Computed values

Within transition-state theory on r²SCAN+rVV10 (no better than guessing on published processes), the initial uptake of bis(ethylcyclopentadienyl)ruthenium after the inhibitor (tert-butyl)(dimethylamino)dimethylsilane (100 Pa; a layer with a one-molecule gap in each cell wherever it stays, which leaves SiOCH with none) on bare Cu(111) versus methylated amorphous SiO2 (a model of SiOCH), with 2.8 Si-CH3 and 1.4 OH per nm² (precursor at 10 Pa) (remark: this method missed its lab check on sticking probabilities; first steps on ideal surfaces, not a film's selectivity; one patch of a glass that a learned potential made; the limits are for a further step that takes 1 s or no time; the slab may have a lower form; this approach missed its lab check on selectivity; uptake on Cu(111) may be too high; uptake on SiOCH may be too high) is found to have a log10 uptake-rate ratio, Cu(111) over SiOCH, at 150 °C (lower bound) of 16.4 and an upper limit of log10 of the uptake rate on Cu(111) over that on SiOCH at 150 °C of 22.8.